crystal  symmetry  system  functional  RPBE energy above the lower-energy polymorph in the attempt's report [meV per atom]
LiF  P42/mnm  compare: structure  RPBE against the same structure  -33
NaCl-type SnS  -  compare: structure  RPBE against the same structure  59